Calculated properties

compound & theory & remark & migration barrier of the Si interstitial or interstitialcy (along [-111]) [eV] \\
\hline
diffusion of Si along the boundary of a Σ7 (321)[$\bar{1}$11] symmetric tilt bicrystal of fcc Rh & RPBE & the same calculation in r2SCAN missed its lab check; may depend on the cell's width & 1.89 \\